DFT results

Calculations on Rb6Tl3As2P in C2 with r²SCAN yield a speed of sound (shear waves, polycrystal) of 1.240 km/s and a Debye temperature from elastic wave velocities of 121.3 K.